Computed values

Formula & System & Theory & Remark & ΔΦe, positive for increasing effective work function [eV] \\
\hline
H_i in an Pt(111)/a-Al2O3/Pt(111) stack & 1.1 Å from the electrode's outer plane at interface 1, 9.9×10¹³ per cm² & r2SCAN meta-GGA & one site in one model; only its sign was checked against measurements & -0.01 \\
Ti_Hf in a stack of (010)-oriented m-HfO2 between (001)-oriented TiN electrodes with an O excess of 3.7 nm⁻² & 3.2 Å from the electrode's outer plane at interface 1, in the monoclinic HfO2, at a site bonded to 6 O, 9.4×10¹³ per cm² & LAK & one site in one model; only its sign was checked against measurements & 0.02 \\
substitutional Nb_Hf in a Mo(110)/m-HfO2(010)/Mo(110) stack with 5.6 excess O atoms per nm² & 3.2 Å from the electrode's outer plane at interface 1, in the monoclinic HfO2, at a site bonded to 7 O, 9.4×10¹³ per cm² & r2SCAN meta-GGA & one site in one model; only its sign was checked against measurements & -0.15 \\
a Pt vacancy in a stack of monoclinic HfO2(010) between Pt(111) electrodes & in the electrode's outer plane at interface 1, at a site bonded to 1 O + 9 Pt, 9.4×10¹³ per cm² & DFT (PBEsol) & one site in one model; only its sign was checked against measurements & 0.06 \\
O on N's site in a stack of orthorhombic Hf0.5Zr0.5O2 between TiN(111) electrodes with 5.6 more O per nm² & 1.1 Å inside the electrode from interface 1, at a site bonded to 6 Ti, 6.3×10¹³ per cm² & r2SCAN meta-GGA & one site in one model; the oxide holds a little charge at the Fermi level; only its sign was checked against measurements & 0.00 \\
H on O's site in a stack of amorphous Al2O3 between Mo(110) electrodes with 6.2 more O per nm² & 1.0 Å from the electrode's outer plane at interface 1, at a site bonded to 1 Al + 3 Mo, 8.9×10¹³ per cm² & r2SCAN meta-GGA & one site in one model; only its sign was checked against measurements & -0.03 \\
Al on W's site in a stack of monoclinic HfO2(010) between W(110) electrodes & in the electrode's outer plane at interface 1, at a site bonded to 2 O + 8 W, 9.4×10¹³ per cm² & LAK & one site in one model; includes another atom's leaving its site; another form of the defect shifts it differently; includes a wider rearrangement of the stack; only its sign was checked against measurements & 0.11 \\
oxygen vacancy in TiN(001)/a-Al2O3/TiN(001) stack with 5.2 extra O atoms per nm² & 1.9 Å from the electrode's outer plane at interface 1, at a site bonded to 2 Al + 1 Ti, 8.6×10¹³ per cm² & HSE06 hybrid DFT & one site in one model; includes a wider rearrangement of the stack; only its sign was checked against measurements & -0.69 \\
oxygen vacancy in a TaN(001)/a-Al2O3/TaN(001) electrode stack & 2.1 Å from the electrode's outer plane at interface 2, at a site bonded to 3 Al + 1 Ta, 8.0×10¹³ per cm² & LAK & one site in one model; the defect moves or rebonds away from this site; another form of the defect shifts it differently; only its sign was checked against measurements & 0.30 \\
interstitial H in a stack of orthorhombic Hf0.5Zr0.5O2 between W(001) electrodes with 6.0 more O per nm² & 3.1 Å inside the electrode from interface 2, 7.5×10¹³ per cm² & HSE06 hybrid DFT & one site in one model; only its sign was checked against measurements & -0.01 \\
O vacancy in amorphous ZrO2 stack with Pt(111) electrodes & 3.9 Å from the electrode's outer plane at interface 1, in the amorphous ZrO2, at a site bonded to 3 Zr, 9.9×10¹³ per cm² & LAK & one site in one model; includes another atom's leaving its site; includes a wider rearrangement of the stack; run without spin; only its sign was checked against measurements & -0.52 \\
O_i in an W(110)/a-Al2O3/W(110) stack & 3.5 Å inside the electrode from interface 1, 8.8×10¹³ per cm² & r2SCAN meta-GGA & one site in one model; only its sign was checked against measurements & -0.01 \\
F in place of O in the a-SiO2 stack between TiN(001) electrodes, with an added 1.7 O/nm² & 2.0 Å from the electrode's outer plane at interface 1, at a site bonded to 2 Si + 1 Ti, 8.6×10¹³ per cm² & HSE06 hybrid DFT & one site in one model; only its sign was checked against measurements & 0.15 \\
O vacancy in a stack of amorphous HfO2 and amorphous SiO2 between TiN(001) electrodes with 1.7 more O per nm² & 2.0 Å from the electrode's outer plane at interface 2 (with the amorphous SiO2), at a site bonded to 1 Si + 1 Ti, 8.6×10¹³ per cm² & r2SCAN meta-GGA & one site in one model; only its sign was checked against measurements & 0.19 \\
O vacancy in amorphous SiO2 stack with Pt(111) electrodes & 1.7 Å from the electrode's outer plane at interface 2, at a site bonded to 2 Pt + 1 Si, 9.9×10¹³ per cm² & r2SCAN meta-GGA & one site in one model; includes a wider rearrangement of the stack; another form of the defect shifts it differently; only its sign was checked against measurements & -0.20 \\
interstitial O in a stack with an a-ZrO2 dielectric, TiN(001) top and bottom electrodes and 5.2 extra O per nm² & 1.9 Å from the electrode's outer plane at interface 1, 8.6×10¹³ per cm² & DFT (PBEsol) & one site in one model; only its sign was checked against measurements & 0.07 \\